| Crystal | Space group | Functional | Result |
|---|---|---|---|
| LaScNiP2 | P63mc | r2SCAN | average atomic basin volume of lanthanum from Bader analysis 21.4 Å³; average atomic basin volume of scandium from Bader analysis 10.4 Å³; average atomic basin volume of nickel from Bader analysis 13.9 Å³; average atomic basin volume of phosphorus from Bader analysis 24.7 Å³ |
| TiCoIr6 | P4/mmm | r2SCAN | stiffness matrix element C11 589 GPa; stiffness matrix element C12 120 GPa; stiffness matrix element C13 247 GPa; stiffness matrix element C33 470 GPa; stiffness matrix element C44 234 GPa; stiffness matrix element C66 126 GPa |
| SmNiIn | P-62m, No. 189 | r2SCAN | interband ε2 at 3 eV 13; interband ε2 at 5 eV 6.2 |
| Tb5Au2Bi | I4/mcm, No. 140 | r2SCAN | electric field gradient (EFG) Vzz at bismuth nuclei -13.7 ×10²¹ V/m²; EFG asymmetry parameter η at the Bi site 0.00; unsigned quadrupole coupling constant (QCC) of Bi 140 MHz; highest-frequency Bi NQR line 23.4 MHz |
| RbTi4O8 | Cm | r2SCAN+U | ΔE to next VB (same spin) 2.84 eV |
| La3Ga2 | C2/c, No. 15 | r2SCAN | shear modulus 21.9 GPa; Young's modulus 57.2 GPa; Poisson's ratio σ 0.31; ρ_calc 6.54 g/cm3; hydrostatic bulk modulus 48.7 GPa; elastic anisotropy (universal index) 1.2 |
| Li3NdEr2Se6 | C2/m, No. 12 | r2SCAN | minimum lithium–selenium bond distance d_min 2.77 angstrom; minimum erbium–selenium bond distance d_min 2.84 angstrom; minimum neodymium–selenium bond distance d_min 2.93 angstrom |
| Rh3Zn3Ga | Cmmm, No. 65 | r2SCAN | unscreened free-electron (Drude) plasma energy 5.25 eV; minimum Drude plasma frequency over polarization directions 4.95 eV; position of the lowest plasmon resonance 13.88 eV; plasmonic quality factor −ε1/ε2 at 633 nm 0.15; absorptance averaged over the solar spectrum in the opaque limit 42 %; luminous transmittance of a 10 nm thick film 29 % |